Calculations on a (010)-oriented GaITe surface [Pnnm] with r2SCAN+rVV10 yield an E_vac − E_VBM of 6.01 eV.